{"compound": "ThNiAl", "space_group": "P-62m", "method": "r²SCAN", "resistivity–mean free path product along the worst axis [×10⁻¹⁶ Ω m²]": 46.4}
{"compound": "C16H16I2O14Zn2", "space_group": "C2, #5", "method": "r2SCAN+rVV10", "bulk modulus K [GPa]": 20}
{"compound": "AsS2", "space_group": "C2/m, #12", "method": "r2SCAN+rVV10", "formation energy [eV atom⁻¹]": -0.08}
{"compound": "Ba2Pd3InSb4", "space_group": "P-4m2", "method": "r2SCAN+rVV10", "R at λ = 450 nm [%]": 41, "R at λ = 550 nm [%]": 42, "R at λ = 633 nm [%]": 44, "R at λ = 650 nm [%]": 44}
{"compound": "Pr2Co15Al2", "space_group": "R-3m, #166", "method": "r²SCAN", "bulk modulus K [GPa]": 145}
{"compound": "V2MoRh", "space_group": "P4/mmm, #123", "method": "r²SCAN", "V 3d partial density of states at the Fermi level per eV per V atom": 1.34, "Mo 4d partial density of states at the Fermi level per eV per Mo atom": 0.27, "Rh 4d partial density of states at the Fermi level per eV per Rh atom": 0.84}
{"compound": "VWCr", "space_group": "Cmcm, #63", "method": "r²SCAN", "resistivity–mean free path product along the worst axis [×10⁻¹⁶ Ω m²]": 12.1}
{"compound": "La3PdO6", "space_group": "R-3, #148", "method": "r2SCAN shifted to the HSE06 gap", "no(589 nm)": 2.39, "refractive index nc at 589 nm": 2.21}
{"compound": "InSnO2", "space_group": "R-3m", "method": "r²SCAN", "stiffness coefficient c11 [GPa]": 188, "stiffness coefficient c12 [GPa]": 88.6, "stiffness coefficient c13 [GPa]": 62.9, "stiffness coefficient c33 [GPa]": 292, "stiffness coefficient c44 [GPa]": 29.7, "stiffness coefficient c14 [GPa]": -0.8}
{"compound": "La2CoPdN", "space_group": "P4/mmm, #123", "method": "r²SCAN", "remark": "metallic, and in good metals electrons carry most of the heat", "ratio of bulk to shear moduli (K/G)": 2.57, "speed of sound (longitudinal) [km/s]": 4.49, "vt [km/s]": 2.27, "mean sound velocity vm [km/s]": 2.55, "characteristic Debye temperature Θ [K]": 280, "minimum lattice thermal conductivity [W m⁻¹ K⁻¹]": 0.69}
{"compound": "Ba3Au2In4", "space_group": "C2/m, #12", "method": "r²SCAN", "elastic shear modulus [GPa]": 18.9, "tensile modulus [GPa]": 48.5, "Poisson's ratio ν": 0.28, "theoretical density [g cm⁻³]": 7.50, "bulk modulus B [GPa]": 35.5, "universal elastic anisotropy index": 0.53}
{"compound": "Rb2OsBr4Cl2", "space_group": "C2/m", "method": "r2SCAN+rVV10", "maximum integrated spin magnetization within an atomic sphere [μB]": 1.16}
{"compound": "Cu3Cr8SnS16", "space_group": "R3m, #160", "method": "r²SCAN", "volume dependence of the magnetic moment, ∂ln m/∂ln V": 0.50, "bulk modulus B [GPa]": 93.5}
{"compound": "Ta2V3Ge", "space_group": "R-3m, #166", "method": "r²SCAN", "resistivity–mean free path product along the worst axis [×10⁻¹⁶ Ω m²]": 14.1}
{"compound": "Y3Mg3AuAl2", "space_group": "P-62m, #189", "method": "r²SCAN", "nearest-neighbour Mg–Au distance [Å]": 2.83, "nearest-neighbour Mg–Al distance [Å]": 2.88, "nearest-neighbour Y–Au distance [Å]": 3.07}
{"compound": "ZrV3O9", "space_group": "Cc, #9", "method": "r2SCAN+U", "ratio of bulk to shear moduli (K/G)": 1.46, "speed of sound (longitudinal) [km/s]": 4.80, "vt [km/s]": 2.87, "mean sound velocity vm [km/s]": 3.18, "characteristic Debye temperature Θ [K]": 368, "minimum lattice thermal conductivity [W m⁻¹ K⁻¹]": 0.89}